Calculated properties

Ni5ZnTe (#123)
functional: r2SCAN
reflectivity for light of wavelength 450 nm: 55 %
reflectivity for light of wavelength 550 nm: 66 %
reflectivity for light of wavelength 633 nm: 69 %
reflectivity for light of wavelength 650 nm: 69 %

La2Ni4CuGe3 (P-4m2)
functional: r2SCAN
reflectivity for light of wavelength 450 nm: 40 %
reflectivity for light of wavelength 550 nm: 50 %
reflectivity for light of wavelength 633 nm: 57 %
reflectivity for light of wavelength 650 nm: 56 %